Simulation summary

magnesium- and germanium-codoped wurtzite AlN, with 12.5% and 12.5% of cation sites occupied, respectively, fully relaxed, single Al$_{36}$Mg$_{6}$Ge$_{6}$N$_{48}$ SQS
functional: r2SCAN+rVV10
mean Born effective charge of Al (perpendicular to c): 2.55 e
mean Born effective charge of Al (along c): 2.69 e
mean Born effective charge of Ge (perpendicular to c): 3.04 e
mean Born effective charge of Ge (along c): 3.16 e
mean Born effective charge of Mg (perpendicular to c): 1.81 e
mean Born effective charge of Mg (along c): 1.98 e

wz-Al$_{0.83}$Sc$_{0.17}$N with a cation-site In concentration of 8.33%, fully relaxed, single Al$_{36}$Sc$_{8}$In$_{4}$N$_{48}$ SQS
functional: r2SCAN+rVV10
mean Born effective charge of Al (perpendicular to c): 2.60 e
mean Born effective charge of Al (along c): 2.72 e
mean Born effective charge of In (perpendicular to c): 2.61 e
mean Born effective charge of In (along c): 2.88 e
mean Born effective charge of Sc (perpendicular to c): 2.98 e
mean Born effective charge of Sc (along c): 3.25 e

monoclinic (P21/c) Hf$_{0.5}$Zr$_{0.5}$O$_{2}$ with Al on 6.25% and Sc on 6.25% of cation sites and compensating vacancies on 3.12% of O sites, fully relaxed, single Hf$_{14}$Zr$_{14}$Al$_{2}$Sc$_{2}$O$_{62}$ SQS
functional: r2SCAN+rVV10
mean Born effective charge of Al: 3.38 e
mean Born effective charge of Hf: 5.11 e
mean Born effective charge of Zr: 5.18 e
mean Born effective charge of Sc: 3.96 e
mean Born effective charge of O: -2.56 e

wurtzite AlN with compensating vacancies on 2.08% of the cation sites and compensating vacancies on 2.08% of the N sites, stress-free, Al47N47 cell
functional: r2SCAN+rVV10
mean Born effective charge of Al (perpendicular to c): 2.51 e
mean Born effective charge of Al (along c): 2.67 e
mean Born effective charge of N (perpendicular to c): -2.51 e
mean Born effective charge of N (along c): -2.67 e

w-AlN with 4.17% As on the anion sublattice, variable-cell relaxation to zero stress, Al$_{48}$N$_{46}$As$_{2}$ supercell
functional: r2SCAN+rVV10
mean Born effective charge of Al (perpendicular to c): 2.55 e
mean Born effective charge of Al (along c): 2.72 e
mean Born effective charge of N (perpendicular to c): -2.59 e
mean Born effective charge of N (along c): -2.74 e
mean Born effective charge of As (perpendicular to c): -1.45 e
mean Born effective charge of As (along c): -2.28 e

wz-AlN with a cation-site Sc concentration of 41.7%, (0001) film, -1% biaxial strain, one Al$_{28}$Sc$_{20}$N$_{48}$ SQS
functional: r2SCAN+rVV10
mean Born effective charge of Al (perpendicular to c): 2.66 e
mean Born effective charge of Al (along c): 2.79 e
mean Born effective charge of Sc (perpendicular to c): 3.02 e
mean Born effective charge of Sc (along c): 3.19 e
mean Born effective charge of N (perpendicular to c): -2.81 e
mean Born effective charge of N (along c): -2.95 e

wurtzite AlN with Mg on 16.7% of the cation sites and Hf on 16.7% of the cation sites, (0001) film at +1% biaxial strain, one quasi-random Al32Mg8Hf8N48 cell
functional: r2SCAN+rVV10
mean Born effective charge of Al (perpendicular to c): 2.61 e
mean Born effective charge of Al (along c): 2.76 e
mean Born effective charge of Mg (perpendicular to c): 1.84 e
mean Born effective charge of Mg (along c): 2.04 e
mean Born effective charge of Hf (perpendicular to c): 3.54 e
mean Born effective charge of Hf (along c): 4.09 e

zinc- and molybdenum-codoped wurtzite AlN, with 6.25% and 2.08% of cation sites occupied, respectively, fully relaxed, single Al$_{44}$Zn$_{3}$MoN$_{48}$ SQS
functional: r2SCAN+rVV10
mean Born effective charge of Al (perpendicular to c): 2.57 e
mean Born effective charge of Al (along c): 2.73 e
mean Born effective charge of Zn (perpendicular to c): 1.76 e
mean Born effective charge of Zn (along c): 1.88 e
mean Born effective charge of Mo (perpendicular to c): 3.33 e
mean Born effective charge of Mo (along c): 4.60 e